DFT results

When Ba2SrAs2 (space group P21/c) is calculated with r2SCAN+SOC, the r2SCAN gap with SOC is 1.66 eV.

We ran DFT-r2SCAN on CoTi5N6 (space group C2/m, no. 12) and found that its per-atom electron population of the occupied Co(3d) states is 7.5, its EF-referenced center of mass of the occupied Co 3d partial DOS is -2.58 eV, its per-atom electron population of the occupied Ti(3d) states is 2.4, its EF-referenced center of mass of the occupied Ti 3d partial DOS is -4.23 eV, its per-atom electron population of the occupied N(2p) states is 4.2 and its EF-referenced center of mass of the occupied N 2p partial DOS is -5.29 eV.

When TbMo6S8 (space group R-3, no. 148) is calculated with DFT-r2SCAN, the real dielectric function ε1(633 nm) is 21 and the imaginary permittivity ε″ at 633 nm is 13.

We ran r2SCAN+U on LiCrV2O7 (space group C2, no. 5) and found that its average volume per atom is 11.7 Å³ per atom.